crystal	case	theory	remark	quadrupole coupling C_Q of ¹⁷O [MHz]
reduced-density amorphous InGaZnO4 (ρ = 5.53 g cm⁻³)	O atom (bonded to 1 In, 1 Ga and 1 Zn at 1.84 to 2.18 Å), pristine structure from quench run 5	HSE06 on r²SCAN geometries	such values missed their lab check; a learned potential made the glass; the sign means little, as η is near 1	3.51